When C11b WSi₂(001) surface (15.7 Å thick) is calculated with WC (remark: doubtful: it includes the strain energy of another functional's geometry), the surface formation energy is 2.74 J/m². We ran MEAM (force field) on FeCo3 in Fm-3m and found that its incompressibility is 214 GPa.